Simulation summary

crystal & space group & method & remark & mixing enthalpy with respect to C2/m ZrSe₂Cl₂ and C2/m ZrTe₂Cl₂ [meV per atom] \\
\hline
Cl4 Se1 Te3 Zr2 & Cm, #8 & r2SCAN meta-GGA & doubtful: it includes the strain energy of another functional's geometry & -15.16 \\